DFT results

formula, symmetry, functional, result
Nb3SiS6, P6_322, r2SCAN meta-GGA, resistivity times mean free path along worst axis 58.3 ×10⁻¹⁶ Ω m²
LaMg2Ni9, R-3m, r2SCAN meta-GGA, resistivity times mean free path along worst axis 19.0 ×10⁻¹⁶ Ω m²; spin polarisation of current 21 %
TiRuPtGa, I-4m2, r2SCAN meta-GGA, resistivity times mean free path along worst axis 99.6 ×10⁻¹⁶ Ω m²
MnFe4Al3, P4/mmm, r2SCAN meta-GGA, resistivity times mean free path along worst axis 31.4 ×10⁻¹⁶ Ω m²; spin polarisation of current -23 %
BaCa5Mg4, P4/mmm, r2SCAN meta-GGA, resistivity times mean free path along worst axis 32.5 ×10⁻¹⁶ Ω m²
Y2Au2Sn3, Cmcm, r2SCAN meta-GGA, resistivity times mean free path along worst axis 49.0 ×10⁻¹⁶ Ω m²
Zr2Pt4Al3, Cmce, r2SCAN meta-GGA, resistivity times mean free path along worst axis 26.5 ×10⁻¹⁶ Ω m²
Mg2Pd7Sb2, Imm2, r2SCAN meta-GGA, resistivity times mean free path along worst axis 20.6 ×10⁻¹⁶ Ω m²
GeNbTe, P4/nmm, r²SCAN+rVV10, resistivity times mean free path along worst axis 85.3 ×10⁻¹⁶ Ω m²
Y4NS3, I4/mmm, r2SCAN meta-GGA, resistivity times mean free path along worst axis 23.6 ×10⁻¹⁶ Ω m²
TiMn4Pt15, P4/mmm, r2SCAN meta-GGA, resistivity times mean free path along worst axis 14.5 ×10⁻¹⁶ Ω m²; spin polarisation of current 5 %
Hf2Ir5Si3, Cmc2_1, r2SCAN meta-GGA, resistivity times mean free path along worst axis 85.9 ×10⁻¹⁶ Ω m²
ScRhAs, Pnma, r2SCAN meta-GGA, resistivity times mean free path along worst axis 37.3 ×10⁻¹⁶ Ω m²
YPd4P2, Cmmm, r2SCAN meta-GGA, resistivity times mean free path along worst axis 17.5 ×10⁻¹⁶ Ω m²
MnAu3, P4/mmm, r2SCAN meta-GGA, resistivity times mean free path along worst axis 13.9 ×10⁻¹⁶ Ω m²
La2Pt3GaAl4, P-4m2, r2SCAN meta-GGA, resistivity times mean free path along worst axis 37.6 ×10⁻¹⁶ Ω m²